DFT results

1. SiO2 on Si0.5Ge0.5(001) strained to Si, Si dangling bond (backed by two Si and one Ge, a model of the Pb1 centre) near the interface, 1.0 Å into the Si0.5Ge0.5 from interface 1, total charge 0, reaction: Si• + NH3 → Si-NH2 + H: HISS (remark: one path at one site in one model; the bonds that change differ from those named; the released atom ends up bonded, not free; not checked against measurements) IS energy referenced to the separated reactants, neutral dangling bond and gas-phase NH3 0.12 eV, ΔETS vs. DB⁰ + NH3(g) 2.00 eV